When ordered Mg0.5Cd0.5S [No. 160] (ε_biax = +1.5% in the (0001) plane) is calculated with DFT (PBEsol), the volume is 24.0 Å³ per atom.
When ordered CdSe0.5Te0.5 [No. 156] is calculated with r2SCAN+D3(BJ), the volume is 31.4 Å³ per atom.
When CaPtNiSi2 [No. 119] is calculated with DFT (PBEsol), the volume is 16.0 Å³ per atom.
When In4AlN2As3 [R3m] is calculated with DFT-LDA, the volume is 21.1 Å³ per atom.